one Li atom on free-standing monolayer h-BN with a single B vacancy, at 4% biaxial tension
functional: HSE06+rVV10 on r²SCAN+rVV10 geometries
remark: not checked against measurements; leaving the opening costs more
barrier to pass through the sheet from where it lands: 0.93 eV

alpha-quartz SiO2, pair made of a Si vacancy defect and a Zr-for-Si substitution, most stable geometry for each charge state
functional: HSE
remark: not checked against measurements
transition level above valence band (0/-1): 2.51 eV